r2SCAN + SOC run on Al2Te5 (space group #87), holes (remark: The undoped crystal's own electrons and holes change the coefficient by 10 μV/K or more up to 10¹⁸ per cm³ at 900 K, and the second set's often at heavier doping and lower temperature too. Those values hang on the gap, and on giving electrons and holes the same relaxation time. r2SCAN usually makes a gap too narrow. HSE06 gives these bands a gap of 1.58 eV) finished: peak thermoelectric power factor per relaxation time at room temperature = 38 ×10¹⁰ W/(m K² s), peak thermoelectric power factor per relaxation time at 600 K = 60 ×10¹⁰ W/(m K² s), peak thermoelectric power factor per relaxation time at 900 K = 66 ×10¹⁰ W/(m K² s)